Calculated properties

interstitial oxygen close to the interface of o-Hf0.5Zr0.5O2(100) with amorphous SiO2, in a-SiO2, 0.8 Å from interface 2, nearest neighbours 1 O + 1 Si (q = +2) and 1 Hf + 2 Si (q = -2) by HISS (remark: one site in one model; the same calculation in HSE06 missed its lab check) -> thermodynamic transition level (+1/0) with respect to the valence band maximum of orthorhombic Hf0.5Zr0.5O2 2.02 eV